DFT results

The H-H pair (H_i–H_i) in BN in F-43m, no. 216 was studied in r2SCAN meta-GGA, where its (0/+2) level relative to the valence band maximum equals 1.38 eV.
Within r2SCAN with HSE06 band edges, Zr substituting for Sm (Zr_Sm) in Sm(SeO3)Cl in Pnma, no. 62 (remark: further charges may be stable; 4f levels left out) is found to have a (-1/+1) level relative to the valence band maximum of 3.83 eV and a (-1/+1) level's depth below the conduction band minimum of 2.21 eV.
An O self-interstitial (O_i) in LiNbO3-type MgTiO3 in R3c, no. 161 was studied in HSE06 hybrid DFT (remark: further charges may be stable), where its (+2/+3) level relative to the valence band maximum equals 0.99 eV, its (+2/+3) level's depth below the conduction band minimum equals 4.12 eV, its (+1/+2) level relative to the valence band maximum equals 1.06 eV, its (+1/+2) level's depth below the conduction band minimum equals 4.05 eV, its (0/+1) level relative to the valence band maximum equals 1.48 eV and its (0/+1) level's depth below the conduction band minimum equals 3.64 eV.
Within r2SCAN with HSE06 band edges, the H interstitial (H_i) in PbTi3O7 in P21/m, no. 11 (remark: further charges may be stable) is found to have a (-1/+1) level relative to the valence band maximum of 2.97 eV and a (-1/+1) level's depth below the conduction band minimum of 0.34 eV.
Within r2SCAN with HSE06 band edges, Fe on Ga's site in Ga3AlP4 in P-43m is found to have a (-1/0) level relative to the valence band maximum of 1.04 eV, a (-1/0) level's depth below the conduction band minimum of 1.25 eV, a (-2/-1) level relative to the valence band maximum of 2.17 eV and a (-2/-1) level's depth below the conduction band minimum of 0.12 eV.
Within DD-RSH-CAM, Li substituting for Zn (Li_Zn) in Zn2TiO4 in P4322, no. 95 (site 4a at 0 0.24 0) (remark: further charges may be stable) is found to have a (-1/+1) level relative to the valence band maximum of 0.97 eV and a (-1/+1) level's depth below the conduction band minimum of 4.65 eV.
C on O's site in AgZnPO4 in P21 (site 2a at 0.33 0.47 0.16) was studied in HSE06 hybrid DFT, where its (+1/+2) level relative to the valence band maximum equals 0.74 eV, its (+1/+2) level's depth below the conduction band minimum equals 3.15 eV, its (0/+1) level relative to the valence band maximum equals 0.90 eV, its (0/+1) level's depth below the conduction band minimum equals 2.99 eV, its (-1/0) level relative to the valence band maximum equals 2.58 eV and its (-1/0) level's depth below the conduction band minimum equals 1.31 eV.
Within HSE06 hybrid DFT, S on B's site in SrB2S4 in P21/c (site 4e at 0.27 0.73 0.82) (remark: further charges may be stable) is found to have a (-1/0) level relative to the valence band maximum of 1.28 eV, a (-1/0) level's depth below the conduction band minimum of 2.55 eV, a (-3/-1) level relative to the valence band maximum of 2.25 eV and a (-3/-1) level's depth below the conduction band minimum of 1.58 eV.
The C-C pair (C_O–C_O) in monoclinic HfO2 was studied in PBE0 (remark: C_O–C_O(+4) has rearranged away from the named sites; a level of C_O–C_O may be missing), where its (+2/+4) level relative to the valence band maximum equals 2.26 eV.
The F-F pair (F_i–F_i) in InGaZnO4 in P2/m, no. 10 (an ordered alloy) was studied in HSE06 hybrid DFT, where its (-2/0) level relative to the valence band maximum equals 1.95 eV and its (-2/0) level's depth below the conduction band minimum equals 1.03 eV.
Within r2SCAN+rVV10 with HSE06 band edges, Br substituting for Se (Br_Se) in CsAsSe2 in Pbca, no. 61 (site 8c at 0.14 0.03 0.42) is found to have a (0/+1) level relative to the valence band maximum of 0.79 eV, a (0/+1) level's depth below the conduction band minimum of 1.21 eV, a (-1/0) level relative to the valence band maximum of 1.24 eV and a (-1/0) level's depth below the conduction band minimum of 0.76 eV.
Interstitial Ca in antiperovskite Ca3BiN in Pm-3m was studied in r2SCAN with HSE06 band edges (remark: further charges may be stable), where its (+1/+2) level relative to the valence band maximum equals 1.02 eV, its (+1/+2) level's depth below the conduction band minimum equals 0.03 eV, its (0/+1) level relative to the valence band maximum equals 1.04 eV and its (0/+1) level's depth below the conduction band minimum equals 0.01 eV.
Within r2SCAN with HSE06 band edges, Ag vacancy in Ag2W2O7 in P-1 (site 2i at 0.22 0.83 0.54) (remark: further charges may be stable) is found to have a (-1/0) level relative to the valence band maximum of 0.55 eV and a (-1/0) level's depth below the conduction band minimum of 2.31 eV.
Within DD-RSH-CAM, the H interstitial (H_i) in Bi2In4S9 in P-3c1, no. 165 is found to have a (-1/+1) level relative to the valence band maximum of 1.73 eV and a (-1/+1) level's depth below the conduction band minimum of 0.31 eV.
Sr vacancy in SrMgP3O2N5 in P21/c was studied in HSE06 hybrid DFT, where its (-2/-1) level relative to the valence band maximum equals 1.06 eV and its (-2/-1) level's depth below the conduction band minimum equals 4.55 eV.
Within r2SCAN+rVV10 with HSE06 band edges, F substituting for O (F_O) in C18H32CdN6O8 in C2, no. 5 (site 4c at 0.07 0.29 0.31) is found to have a (0/+1) level relative to the valence band maximum of 3.29 eV, a (0/+1) level's depth below the conduction band minimum of 2.99 eV, a (-1/0) level relative to the valence band maximum of 4.84 eV and a (-1/0) level's depth below the conduction band minimum of 1.45 eV.